Computed values

- Sb2Te2S (R3m, No. 160), temperature: 300, bands: hse06, carriers: holes, doping: 19: strained cells' levels (r2SCAN, without spin-orbit coupling) valence-band deformation potential 3.9 eV
- KAlSn5 (P1, No. 1), temperature: 900, bands: hse06, carriers: holes, doping: 19: strained cells' levels (r2SCAN, without spin-orbit coupling) valence-band deformation potential 1.7 eV
- ordered Mg0.5Hg0.125Cd0.25Zn0.125Sb2 (P1, No. 1): strained cells' levels (r2SCAN, without spin-orbit coupling) valence-band deformation potential 3.0 eV
- CuScOSe (P4/nmm), temperature: 600, bands: hse06, carriers: holes, doping: 21: strained cells' levels (r2SCAN, without spin-orbit coupling) valence-band deformation potential 2.5 eV
- MgZn3Sb4 (P21), temperature: 900, bands: hse06, carriers: holes, doping: 19: strained cells' levels (r2SCAN, without spin-orbit coupling) valence-band deformation potential 1.5 eV
- ordered Mg0.2Cd0.8Te (I-4m2, No. 119): strained cells' levels (r2SCAN, without spin-orbit coupling) valence-band deformation potential 1.8 eV
- Bi2SeS2 (R-3m, No. 166), temperature: 900, bands: hse06, carriers: holes, doping: 19: strained cells' levels (r2SCAN, without spin-orbit coupling) valence-band deformation potential 3.6 eV
- Ga2Se5 (C2, No. 5), temperature: 900, bands: hse06, carriers: holes, doping: 19: strained cells' levels (r2SCAN, without spin-orbit coupling) valence-band deformation potential 0.8 eV
- InSbTeSe2 (R3m, No. 160), temperature: 900, bands: hse06, carriers: holes, doping: 19: strained cells' levels (r2SCAN, without spin-orbit coupling) valence-band deformation potential 2.6 eV
- alpha-As2Te3 (C2/m, No. 12), temperature: 300, bands: hse06, carriers: holes, doping: 19: strained cells' levels (r2SCAN, without spin-orbit coupling) valence-band deformation potential 2.5 eV
- ordered PtSn0.25Ge0.75Te (R3, No. 146), temperature: 300, bands: hse06, carriers: holes, doping: 19: strained cells' levels (r2SCAN, without spin-orbit coupling) valence-band deformation potential 2.3 eV
- MgNb4Se8 (F-43m), temperature: 600, bands: hse06, carriers: holes, doping: 19: strained cells' levels (r2SCAN, without spin-orbit coupling) valence-band deformation potential 0.9 eV
- HgP2 (Pna21, No. 33), temperature: 300, bands: hse06, carriers: holes, doping: 19: strained cells' levels (r2SCAN, without spin-orbit coupling) valence-band deformation potential 2.0 eV
- BiSb3Te6 (R-3m, No. 166), temperature: 600, bands: hse06, carriers: holes, doping: 19: strained cells' levels (r2SCAN, without spin-orbit coupling) valence-band deformation potential 5.5 eV
- Sn5TeS4 (Cmc21), temperature: 600, bands: hse06, carriers: holes, doping: 19: strained cells' levels (r2SCAN, without spin-orbit coupling) valence-band deformation potential 1.9 eV
- NaMgBi (P4/nmm, No. 129), temperature: 900, bands: hse06, carriers: holes, doping: 19: strained cells' levels (r2SCAN, without spin-orbit coupling) valence-band deformation potential 3.2 eV
- LiTaSe2 (R-3m, No. 166), temperature: 300, bands: hse06, carriers: holes, doping: 19: strained cells' levels (r2SCAN, without spin-orbit coupling) valence-band deformation potential 3.1 eV
- CuAu3Ga2Al2Te8 (P-4, No. 81), temperature: 600, bands: hse06, carriers: holes, doping: 19: strained cells' levels (r2SCAN, without spin-orbit coupling) valence-band deformation potential 2.0 eV
- Ca4SbBr5 (P2/m): strained cells' levels (r2SCAN, without spin-orbit coupling) valence-band deformation potential 3.0 eV
- PbSb2Te4 (R-3m), temperature: 600, bands: hse06, carriers: holes, doping: 19: strained cells' levels (r2SCAN, without spin-orbit coupling) valence-band deformation potential 5.5 eV
- Cu2HgZn2Si2Te8 (P-4, No. 81), temperature: 600, bands: hse06, carriers: holes, doping: 19: strained cells' levels (r2SCAN, without spin-orbit coupling) valence-band deformation potential 1.5 eV
- LiYSnTe3 (Imm2), temperature: 600, bands: hse06, carriers: holes, doping: 19: strained cells' levels (r2SCAN, without spin-orbit coupling) valence-band deformation potential 1.8 eV
- half-Heusler ZrPtPb, temperature: 900, bands: hse06, carriers: holes, doping: 19: strained cells' levels (r2SCAN, without spin-orbit coupling) valence-band deformation potential 1.6 eV
- Ba2HgTe3 (Pnma, No. 62), temperature: 900, bands: hse06, carriers: holes, doping: 19: strained cells' levels (r2SCAN, without spin-orbit coupling) valence-band deformation potential 0.4 eV